Simulation summary

Q: What does r²SCAN on HSE06 geometries give for Zr-site Ru in monoclinic zirconium dioxide in P21/c, #14 (charge 0, spin 1, about C1 symmetry, nucleus: O with 1 Ru at 1.98 Å and 2 Zr at 2.07 to 2.09 Å, 1.98 Å from the atom with the most spin) (remark: in a test radical the isotropic part was over 25% off the all-electron value)?
A: The a_iso(¹⁷O) is -1.84 MHz and the electron–nuclear dipolar coupling constant T for ¹⁷O (A∥ = A_iso + 2T) is -2.98 MHz.

Task: estimate the r²SCAN on HSE06 geometries result for Mg on Al's site in theta-Al2O3 in C2/m (charge 0, spin 1/2, on the Al site with 6 O at a mean 1.93 Å, about C1 symmetry, nucleus: O with 3 Al at 1.76 to 1.90 Å, 2.94 Å from the atom with the most spin) (remark: HSE06, which gave the structure, may spread the hole too far; in a test radical the isotropic part was over 25% off the all-electron value).
Answer: a_iso(¹⁷O) -8.70 MHz and electron–nuclear dipolar coupling constant T for ¹⁷O (A∥ = A_iso + 2T) -8.74 MHz

Task: estimate the DD-PBE0 on HSE06 geometries result for Hf-site W paired with Hf-site La in monoclinic hafnia (charge +2, spin 1/2, about C1 symmetry, nucleus: O with 1 O at 2.09 Å and 4 Hf at 2.19 to 2.56 Å, with the most spin).
Answer: a_iso(¹⁷O) -69.7 MHz, electron–nuclear dipolar coupling constant T for ¹⁷O (A∥ = A_iso + 2T) -81.2 MHz, ¹⁷O quadrupole coupling constant -7.53 MHz and net unpaired spin inside the atomic Voronoi polyhedron 0.498 electrons

Q: What does DD-PBE0 on HSE06 geometries give for an O monovacancy paired with Si on the Hf site in hafnium orthosilicate in I41/amd, #141 (charge +1, spin 1/2, about Cs symmetry, nucleus: O with 1 Si at 1.59 Å and 1 Hf at 2.00 Å, 3.51 Å from the atom with the most spin, mean of 2 alike) (remark: this charge is never the stable one)?
A: The a_iso(¹⁷O) is -4.68 MHz, the electron–nuclear dipolar coupling constant T for ¹⁷O (A∥ = A_iso + 2T) is -1.57 MHz, the ¹⁷O quadrupole coupling constant is -3.34 MHz and the net unpaired spin inside the atomic Voronoi polyhedron is 0.017 electrons.

Task: estimate the r²SCAN on HSE06 geometries result for Rh on Ti's site in rutile TiO2 in P42/mnm (charge 0, spin 1/2, about C2h symmetry, nucleus: O with 1 Rh at 1.95 Å and 2 Ti at 1.98 to 1.99 Å, 1.95 Å from the atom with the most spin, mean of 2 alike) (remark: in a test radical the isotropic part was over 25% off the all-electron value).
Answer: a_iso(¹⁷O) -11.6 MHz and electron–nuclear dipolar coupling constant T for ¹⁷O (A∥ = A_iso + 2T) -16.3 MHz

Q: What does DD-PBE0 on HSE06 geometries give for C on O's site next to C on O's site in HfZrO4 in Pc (polar orthorhombic phase, Hf and Zr in alternate (001) planes, charge +1, spin 1/2, on the O site with 2 Hf and 2 Zr at a mean 2.19 Å and the O site with 2 Hf and 2 Zr at a mean 2.19 Å, about C1 symmetry, nucleus: O with 2 Hf at 2.11 to 2.24 Å and 2 Zr at 2.12 to 2.37 Å, 3.5 Å from the atom with the most spin) (remark: this charge is never the stable one)?
A: The a_iso(¹⁷O) is -11.8 MHz, the electron–nuclear dipolar coupling constant T for ¹⁷O (A∥ = A_iso + 2T) is -3.45 MHz, the ¹⁷O quadrupole coupling constant is -1.21 MHz and the net unpaired spin inside the atomic Voronoi polyhedron is 0.027 electrons.

Task: estimate the PBEsol on HSE06 geometries result for O-site F paired with Si-site B in disilicon dinitride oxide in Cmc21, #36 (charge -1, spin 1/2, about C1 symmetry, nucleus: O with 2 Si at 1.61 to 1.63 Å, 4.08 Å from the atom with the most spin) (remark: this charge is never the stable one).
Answer: a_iso(¹⁷O) -15.3 MHz, electron–nuclear dipolar coupling constant T for ¹⁷O (A∥ = A_iso + 2T) -0.67 MHz, ¹⁷O quadrupole coupling constant -5.04 MHz and net unpaired spin inside the atomic Voronoi polyhedron 0.007 electrons

Task: estimate the r²SCAN on HSE06 geometries result for Si-site Tc in alpha-quartz silicon dioxide (charge 0, spin 1/2, about C2 symmetry, nucleus: O with 2 Si at 1.62 Å, 3.5 Å from the atom with the most spin, mean of 2 alike) (remark: the ground state is unsure; in a test radical the isotropic part was over 25% off the all-electron value).
Answer: a_iso(¹⁷O) -0.33 MHz and electron–nuclear dipolar coupling constant T for ¹⁷O (A∥ = A_iso + 2T) -0.33 MHz

Q: What does PBEsol on HSE06 geometries give for a silicon–oxygen divacancy in zircon (ZrSiO4) (charge -1, spin 1/2, about C1 symmetry, nucleus: O with 2 Zr at 1.92 to 2.00 Å, 2.6 Å from the atom with the most spin) (remark: this charge is never the stable one)?
A: The a_iso(¹⁷O) is -12.6 MHz, the electron–nuclear dipolar coupling constant T for ¹⁷O (A∥ = A_iso + 2T) is -8.18 MHz, the ¹⁷O quadrupole coupling constant is 1.45 MHz and the net unpaired spin inside the atomic Voronoi polyhedron is 0.050 electrons.

Task: estimate the DD-PBE0 on HSE06 geometries result for Al on La's site next to interstitial O in hexagonal La2O3 in P-3m1 (charge +1, spin 1/2, about C1 symmetry, nucleus: O with 1 O at 1.34 Å and 5 La at 2.69 to 3.00 Å, 1.34 Å from the atom with the most spin).
Answer: a_iso(¹⁷O) -26.0 MHz, electron–nuclear dipolar coupling constant T for ¹⁷O (A∥ = A_iso + 2T) -53.3 MHz, ¹⁷O quadrupole coupling constant -15.2 MHz and net unpaired spin inside the atomic Voronoi polyhedron 0.294 electrons

Task: estimate the DD-PBE0 on HSE06 geometries result for Ga-site Zn paired with Ga-site In in β-gallium(III) oxide (charge 0, spin 1/2, on the Ga site with 4 O at a mean 1.84 Å and the Ga site with 6 O at a mean 2.00 Å, about Cs symmetry, nucleus: O with 3 Ga at 1.84 to 1.92 Å, 2.78 Å from the atom with the most spin, mean of 2 alike).
Answer: a_iso(¹⁷O) -2.75 MHz, electron–nuclear dipolar coupling constant T for ¹⁷O (A∥ = A_iso + 2T) -3.81 MHz, ¹⁷O quadrupole coupling constant 6.85 MHz and net unpaired spin inside the atomic Voronoi polyhedron 0.019 electrons

Task: estimate the r²SCAN on HSE06 geometries result for Ge-site Y paired with Ge-site P in α-quartz germania (charge +1, spin 1/2, about C1 symmetry, nucleus: O with 1 Ge at 1.81 Å and 1 Y at 2.48 Å, with the most spin) (remark: a lower, rearranged state exists; in a test radical the isotropic part was over 25% off the all-electron value).
Answer: a_iso(¹⁷O) -97.1 MHz and electron–nuclear dipolar coupling constant T for ¹⁷O (A∥ = A_iso + 2T) -128 MHz

Q: What does DFT-HSE06 give for B on Mg's site next to Ti on Mg's site in MgO in Fm-3m (charge 0, spin 3/2, about C1 symmetry, nucleus: O with 5 Mg at 1.96 to 2.05 Å, 4.81 Å from the atom with the most spin) (remark: a state with opposed spins is lower; the ground state is unsure)?
A: The a_iso(¹⁷O) is -14.8 MHz, the electron–nuclear dipolar coupling constant T for ¹⁷O (A∥ = A_iso + 2T) is -1.66 MHz, the ¹⁷O quadrupole coupling constant is 1.61 MHz, the asymmetry of the EFG tensor is 0.13, the net unpaired spin inside the atomic Voronoi polyhedron is 0.043 electrons and the l = 0 projected spin population in the atom's PAW sphere is 0.005 electrons.

Task: estimate the DD-PBE0 on HSE06 geometries result for an O monovacancy paired with Y-site Al in cubic yttria in Ia-3, #206 (charge -1, spin 1/2, on the Y site with 6 O at a mean 2.28 Å, about C1 symmetry, nucleus: O with 4 Y at 2.25 to 2.31 Å, 4.16 Å from the atom with the most spin).
Answer: a_iso(¹⁷O) -7.25 MHz, electron–nuclear dipolar coupling constant T for ¹⁷O (A∥ = A_iso + 2T) -1.56 MHz, ¹⁷O quadrupole coupling constant -0.79 MHz and net unpaired spin inside the atomic Voronoi polyhedron 0.025 electrons

Q: What does PBEsol on HSE06 geometries give for Zr on In's site next to interstitial F in bixbyite In2O3 in Ia-3 (charge +1, spin 1/2, on the In site with 6 O at a mean 2.19 Å, about C1 symmetry, nucleus: O with 4 In at 2.13 to 2.23 Å, 2.62 Å from the atom with the most spin) (remark: a lower, rearranged state exists)?
A: The a_iso(¹⁷O) is -8.68 MHz, the electron–nuclear dipolar coupling constant T for ¹⁷O (A∥ = A_iso + 2T) is -21.5 MHz, the ¹⁷O quadrupole coupling constant is -0.63 MHz and the net unpaired spin inside the atomic Voronoi polyhedron is 0.135 electrons.

Task: estimate the DFT-HSE06 result for Zn-site K in wurtzite zinc(II) oxide in P63mc, #186 (charge 0, spin 1/2, about Cs symmetry, nucleus: O with 4 Zn at 1.93 to 1.99 Å, 2.85 Å from the atom with the most spin, mean of 2 alike).
Answer: a_iso(¹⁷O) -4.35 MHz, electron–nuclear dipolar coupling constant T for ¹⁷O (A∥ = A_iso + 2T) -7.60 MHz, ¹⁷O quadrupole coupling constant -0.47 MHz, asymmetry of the EFG tensor 0.61, net unpaired spin inside the atomic Voronoi polyhedron 0.041 electrons and l = 0 projected spin population in the atom's PAW sphere 0.001 electrons